Sb₂O₃(TeO₃) (P2₁, #4)
functional: DFT (r2SCAN)
crystallographic density Dx: 5.69 g/cm³

LiSbS₂ (P2₁/m, #11)
functional: r²SCAN+rVV10
crystallographic density Dx: 3.55 g/cm³
E_compound − E_competing phases: 55 meV per atom
E_coh per atom: 3.38 eV per atom

Pr₂O₂Se (Amm2, #38)
functional: DFT (r2SCAN)
crystallographic density Dx: 6.07 g/cm³
E_compound − E_competing phases: 42 meV per atom
experiment: Pr2O2Se (hexagonal, P-3m1): density 6.65 g/cm³

sodium lithium antimonide NaLi₄Sb (P6/mmm, #191)
functional: DFT (r2SCAN)
crystallographic density Dx: 2.36 g/cm³
E_compound − E_competing phases: 93 meV per atom
E_coh per atom: 2.05 eV per atom
total density of states (TDOS) at EF: 0.10 per eV per atom

HfCl (R-3m)
functional: rev-vdW-DF2
crystallographic density Dx: 8.19 g/cm³
E_compound − E_competing phases: -102 meV per atom
total density of states (TDOS) at EF: 0.20 per eV per atom

YB₂C₂ (P4/mbm, #127)
functional: DFT (r2SCAN)
crystallographic density Dx: 4.39 g/cm³
E_compound − E_competing phases: -48 meV per atom
E_coh per atom: 6.88 eV per atom
total density of states (TDOS) at EF: 0.18 per eV per atom

NH4SbS2 (C2/c)
functional: r²SCAN+rVV10
crystallographic density Dx: 2.77 g/cm³
E_compound − E_competing phases: -22 meV per atom
E_coh per atom: 3.27 eV per atom

palladium indium phosphide Pd₅InP (P4/mmm, #123)
functional: DFT (PBEsol)
crystallographic density Dx: 10.59 g/cm³
total density of states (TDOS) at EF: 0.15 per eV per atom

SrPb(CO3)2 (R3m)
functional: DFT (r2SCAN)
crystallographic density Dx: 5.31 g/cm³
E_compound − E_competing phases: 25 meV per atom
E_coh per atom: 5.64 eV per atom

BeIn2I4 (P21)
functional: r²SCAN+rVV10
crystallographic density Dx: 4.90 g/cm³
E_coh per atom: 2.71 eV per atom

ThOsP (P4/nmm)
functional: DFT (r2SCAN)
crystallographic density Dx: 12.62 g/cm³
E_coh per atom: 6.61 eV per atom
total density of states (TDOS) at EF: 0.39 per eV per atom

cesium selenide Cs₂Se (Fm3̄m, #225)
functional: r²SCAN+rVV10
crystallographic density Dx: 3.94 g/cm³
E_compound − E_competing phases: 17 meV per atom
E_coh per atom: 2.72 eV per atom
experiment: Cs2Se (phase not stated): density 4.39 g/cm³ (pycnometric), cohesive energy 2.85 eV per atom (heats of formation)